Calculated properties

Formula; Symmetry; Functional; Remark; Formation energy [eV per atom]
trigonal MoWSe₂Te₂; P3m1, #156; LDA; doubtful: it includes the strain energy of another functional's geometry; -0.4
cubic CoMo₂; Fm3̄m, #225; PBE; not the ground state; 0.6
rhombohedral Hf₂TaZrN₄; R3̄m, #166; PBEsol; -; -1.8
Al3P2As; Imm2; PET-OMat-S (machine-learned potential); -; -0.6